With HSE06 on r2SCAN geometries, we obtain for a Ga atom (bonded to 4 O; 3.32 Å from the defect) at an O vacancy holding two H (charge 0; as two H on metals; the missing O was bonded to 2 In and 1 Zn; nearest metals In at 2.0 Å, In at 2.4 Å, Zn at 3.2 Å, Ga at 3.3 Å and Ga at 3.6 Å) in a-InGaZnO4 (remark: such values missed their lab check; a learned potential made the glass; the sign means little, as η is near 1) a nuclear quadrupole coupling constant C_Q of ⁷¹Ga of -12.7 MHz.
Calculations on Os_Zr in m-ZrO2 (spin state with total moment 1 μB for defect charge +3 and 2 μB for defect charge +2) with DFT-r2SCAN (remark: such values missed their lab check) yield a Franck–Condon energy E_FC in final charge state +3, from the ground-state geometry of initial charge state +2 of 0.66 eV, a Huang–Rhys factor S for relaxation in charge state +3 from the geometry of charge state +2 of 14, an effective vibrational energy ħΩ of the charge +3 state along the +3/+2 configuration coordinate of 36 meV, a Franck–Condon energy E_FC in final charge state +2, from the ground-state geometry of initial charge state +3 of 0.76 eV, a Huang–Rhys factor S for relaxation in charge state +2 from the geometry of charge state +3 of 16 and an effective vibrational energy ħΩ of the charge +2 state along the +3/+2 configuration coordinate of 38 meV.
Calculations on dissociative electron ionisation of an isolated GaCl molecule into Ga⁺, neutral Cl and 2 outgoing electrons with ωB97M-V//ωB97X-D3(BJ) (remark: not checked against measurements) yield an E_th (thermochemical, 0 K) of 10.67 eV.
Calculations on the reaction O-H* + (O)2InMe* → (O)3In* + CH4 (later ligand exchange; following O-H* + InMe3 → O-InMe2* + CH4 and then O-H* + O-InMe2* → (O)2InMe* + CH4; the grafted In is bonded to two O of the surface) on OH-terminated amorphous SiO2 (4.1 OH/nm²) (surface cell area 1.45 nm²) with transition-state theory on r2SCAN+rVV10 (remark: this method missed its lab check on barriers; may be largely strain; one patch of a glass that a learned potential made) yield a log10 of the rate coefficient in s⁻¹ for crossing the barrier from the path's starting point at 100 °C of -4.3, a log10 of the rate coefficient in s⁻¹ for crossing the barrier from the path's starting point at 200 °C of -0.8, a log10 of the rate coefficient in s⁻¹ for crossing the barrier from the path's starting point at 300 °C of 1.5 and a log10 of the rate coefficient in s⁻¹ for crossing the barrier from the path's starting point at 400 °C of 3.1.
With DFT-r2SCAN, we obtain for monoclinic (P21/c) ZrO2 with Zn on 3.12% of the cation sites and compensating vacancies on 1.56% of the O sites (stress-free, one quasi-random Zr31ZnO63 cell) (remark: not checked against measurements) a pseudocubic lattice parameter, shortest axis of 5.158 angstrom, an intermediate axis length of the pseudocubic unit cell of 5.215 angstrom and a longest pseudocubic axis of 5.331 angstrom.
With a collision-limit estimate on CCSD(T)//PBE0-D3(BJ), we obtain for the gas-phase reaction [MgF2]2 → 2 MgF2 (remark: not checked against measurements) a common logarithm of an upper bound on the high-pressure-limit rate constant in s⁻¹ at 200 °C of -11.0, a common logarithm of an upper bound on the high-pressure-limit rate constant in s⁻¹ at 300 °C of -6.1 and a common logarithm of an upper bound on the high-pressure-limit rate constant in s⁻¹ at 400 °C of -2.7.
Calculations on ZrO2:Ti (Pca2₁, Ti on 6.25% of cation sites) (uniform cation-plane-crossing switching path through Pbcm (oxygen crosses), (001) film, ε_biax = +2%, one quasirandom Zr30Ti2O64 cell) with DFT-r2SCAN (remark: the same calculation in r2SCAN+rVV10 missed its lab check; real films switch at far lower fields) yield an intrinsic coercive field for forward switching, from the steepest slope of the energy path of 14.7 MV/cm and an intrinsic coercive field for backward switching, from the steepest slope of the energy path of 14.7 MV/cm.
With HSE06 ΔSCF on r2SCAN geometries, we obtain for Hf on C's site in C in Fd-3m (charge 0, atom: C with 4 C at 1.53 to 1.59 Å and 1 Hf at 2.59 Å, 2.6 Å from the defect) (remark: such values missed their lab check) a ΔE_B(C 1s) relative to the perfect crystal of 0.57 eV.
With rev-vdW-DF2, we obtain for O in place of one Ru atom 4.3 Å below the Al-terminated RuAl(100) surface (O relaxes off the site) (remark: this method missed its lab check on pure metals) a ΔE for host + H2O(g) → host with O replacing one Ru + H2(g) + Ru(s) of 2.06 eV.
Calculations on the reaction H2* → 2 H* on Ru(0001) precovered with 1.3 dmbd per nm² (1.59 nm² cell, dmbd: 2,3-dimethylbutadiene) with harmonic transition-state theory on r2SCAN+rVV10//rev-vdW-DF2 (remark: the same calculation in rev-vdW-DF2 missed its lab check on clean surfaces' barriers) yield a decadic logarithm of the forward rate coefficient in s⁻¹ at 200 °C of 13.0, a decadic logarithm of the forward rate coefficient in s⁻¹ at 300 °C of 13.1, a decadic logarithm of the forward rate coefficient in s⁻¹ at 400 °C of 13.1, a 300 °C reverse rate constant per site at unit coverages, log10(k/s⁻¹) of 7.3 and a base-10 logarithm of the reaction probability per incident gas molecule at 300 °C, if not blocked by the layer of 0.0.
With DLPNO-CCSD(T)/CBS//B3LYP-D4 plus ωB97M-V/SMD solvation, we obtain for the breaking of the Si-N bond in a cluster model of SiCN, Si(NH2)3-NHCH3, on reaction with F⁻ in the aqueous phase (microsolvated by 3 extra waters, 1 mol/L etchant, associative route) (remark: this method missed its lab check; in ωB97M-V/SMD it lies below a neighboring minimum, so is no barrier from that side) a Gibbs energy ΔG of transition state 2 (transfer of hydrogen) relative to the infinitely separated reactants at 25 °C of 53.8 kJ/mol.
Calculations on Os_i in Si-I (charge 0, spin 1, about Td symmetry, nucleus: Si with 4 Si at 2.32 to 2.35 Å, 4.78 Å from the atom with the most spin, mean of 4 alike) with r2SCAN on HSE06 geometries (remark: the isotropic part lacks core polarization) yield a ²⁹Si isotropic hyperfine coupling constant of 5.30 MHz and a b(²⁹Si) (A∥ = a + 2b) of 0.41 MHz.
With DD-r2SCAN, we obtain for V_O in bixbyite In2O3 (spin state with total moment 0 μB for defect charge +2 and 1 μB for defect charge +1) (remark: such values missed their lab check) a Franck–Condon energy E_FC in final charge state +2, from the ground-state geometry of initial charge state +1 of 0.73 eV, a Huang–Rhys factor S for relaxation in charge state +2 from the geometry of charge state +1 of 24, an effective vibrational energy ħΩ of the charge +2 state along the +2/+1 configuration coordinate of 24 meV and an effective vibrational energy ħΩ of the charge +1 state along the +2/+1 configuration coordinate of 20 meV.
Calculations on PtCaSi in Pnma (geometry optimized at the r²SCAN level, axis convention b < a < c) with HSE06 + Boltzmann transport with a constant mean free path (remark: the same calculation in r2SCAN missed its lab check; a component's sign depends on the scattering that is assumed) yield a weak-field ordinary Hall coefficient at 295 K with the magnetic field along the a axis of 2.68 ×10⁻¹⁰ m³/C, an initial slope dρ_H/dB of the ordinary Hall resistivity for B ∥ b at 295 K (negative if electron-like) of -1.38 ×10⁻¹⁰ m³/C, a low-field ordinary Hall coeff. (295 K, B ∥ c, n-type negative) of -2.02 ×10⁻¹⁰ m³/C and an ordinary R_H at 295 K (low-field limit, directional average, negative if electron-like) of -0.239 ×10⁻¹⁰ m³/C.
With optB88-vdW//rev-vdW-DF2, we obtain for N2H4 adsorbed on Ir(111) (remark: the same calculation in rev-vdW-DF2 missed its lab check) a binding energy to the surface (negative if bound) of -1.65 eV and a formation energy w.r.t. NH3(g) + H2(g) of 0.24 eV.
With LC-ωPBE-D3(BJ)/SMD//B3LYP-D4 with no outer waters, we obtain for the aqueous conversion of [Fe(C3H2O4)(H2O)4]⁺ (octahedral, sextet, ligand bound by 2 carboxyl O) to [Fe(C3H3O4)(OH)(H2O)4]⁺ (octahedral, sextet, ligand bound by 1 carboxyl O, protonated at carboxyl O) (balanced by liquid water; ligand, in any protonation state: malonate) (remark: not checked against measurements) a standard-state Gibbs free energy change (25 °C) of 21.3 kJ/mol.
With transition-state theory with Eckart tunneling on PW6B95-D3(BJ)//ωB97X-D3(BJ), we obtain for the gas-phase reaction WF6 + Si(NH2)4 → W(NH2)F5 + SiF(NH2)3 (second reactant: a molecular model of an amino group; surface modeled: silicon nitride) (remark: not checked against measurements; part of the path wasn't followed, so the barrier may be higher) a log10 of the bimolecular rate constant in cm³/(molecule·s) at 100 °C (high-pressure limit) of -19.4, a log10 of the bimolecular rate constant in cm³/(molecule·s) at 200 °C (high-pressure limit) of -18.5, a log10 of the bimolecular rate constant in cm³/(molecule·s) at 300 °C (high-pressure limit) of -18.0 and a log10 of the bimolecular rate constant in cm³/(molecule·s) at 400 °C (high-pressure limit) of -17.6.
With r2SCAN-D4//ωB97X-D3(BJ), we obtain for gaseous AlBr3(PMe3) (name: tribromo(trimethylphosphine)aluminium) (remark: not checked against measurements) a vertical ionisation energy (VIE) of 9.01 eV, an adiabatic ionisation potential (AIP) of 8.73 eV, an EA_ad of 0.30 eV and a VDE of the anion of 1.76 eV.
Calculations on an O atom (bonded to 2 In and 2 Ga; 3.72 Å from the defect) at interstitial H (charge +1; as a hydroxyl; nearest metals Zn at 2.3 Å, Zn at 2.4 Å, Zn at 2.4 Å, In at 2.5 Å and Ga at 3.0 Å) in non-crystalline In–Ga–Zn oxide with [In]:[Ga]:[Zn] = 4:2:3 with DFT-r2SCAN (remark: not checked against measurements; a learned potential made the glass; without the cell's charged background, about 0.2 eV higher per unit of positive charge; with the core hole its sign may differ) yield an initial-state ΔBE(O 1s) vs. the O mean in the defect-free film of 0.90 eV and an O 1s BE shift (initial state only, same atom, defective minus pristine) of 0.08 eV.
Calculations on a free-standing Hf0.5Zr0.5O2 slab (parent phase: polar orthorhombic Pca21, orientation: (110), cation layers: 8) (P ∥ c, alternating Hf/Zr planes, 1 HCl(ads)/37 Å² on each face) with r2SCAN+rVV10 (remark: not checked against measurements) yield a cation interlayer relaxation Δd_1,2 vs. bulk (counted from the surface inward, top and bottom averaged) of -7.8 %, a cation interlayer relaxation Δd_2,3 vs. bulk (counted from the surface inward, top and bottom averaged) of 3.3 %, a cation interlayer relaxation Δd_3,4 vs. bulk (counted from the surface inward, top and bottom averaged) of -1.9 % and a cation interlayer relaxation Δd_4,5 vs. bulk (counted from the surface inward, top and bottom averaged) of 1.1 %.
With PBE0-D3(BJ)//ωB97X-D3(BJ), we obtain for the gas-phase ion-pair formation e⁻ + SiPhF3 → SiF3⁻ + Ph⁺ + e⁻ (remark: not checked against measurements) an E_th (thermochemical, 0 K) of 10.49 eV.
With r2SCAN+rVV10, we obtain for zinc blende ZnO with Be on 4.17% of the cation sites (stress-free, one quasi-random Zn46Be2O48 cell) a CN_eff(Zn) of 4.0, an average first-shell bond length of Zn of 1.964 angstrom, a CN_eff(Be) of 4.0, an average first-shell bond length of Be of 1.686 angstrom, a CN_eff(O) of 3.9 and an average first-shell bond length of O of 1.942 angstrom.
Calculations on a free-standing (001) film of 8 cation layers cut from θ (C2/m) Al2O3 (indexed on a 11.8 × 2.9 × 5.6 Å cell, bare) with one-shot HSE06 on r2SCAN+rVV10 orbitals and geometries (remark: this method missed its lab check; the k-mesh can miss a band edge) yield an ionisation energy I from bulk E_v (mean of top and bottom faces) of 11.01 eV.
Calculations on 2,2,6,6-tetramethyl-3,5-heptanedione (enol) adsorbed on β-Si3N4(0001) with 6.0 NH2 and 6.0 NH per nm² (0.67 intact molecules per nm²) with r2SCAN+rVV10 yield an adsorption-induced deformation energy of the surface of 0.02 eV, an adsorbate deformation energy of 0.01 eV, an interaction energy of the deformed adsorbate and surface of -0.75 eV and a non-local van der Waals contribution to the adsorption energy of -0.49 eV.